transition-state theory on r²SCAN+rVV10 with PBEsol's prefactor predicts that a single Cu adatom on a pseudomorphic Ni monolayer on Cu(111) (remark: not checked against measurements; the added element's arrangement is assumed; only a scale, as the barrier is under 3 kT) has a rate per path of hopping in the easiest direction (25 °C) of 1.5e+11 s⁻¹, a rate per path of hopping in the easiest direction (100 °C) of 2.6e+11 s⁻¹, a rate per path of hopping in the easiest direction (250 °C) of 4.7e+11 s⁻¹ and a rate per path of hopping in the easiest direction (400 °C) of 6.5e+11 s⁻¹.